tetragonal Bi₂BaLi₂ (P4/nmm) was studied in r2SCAN+rVV10, where its net magnetic moment equals 0.0 μB/atom. Within DFT (r2SCAN), CsTlO2 (R-3m) is found to have a net magnetic moment of 0.0 μB/atom.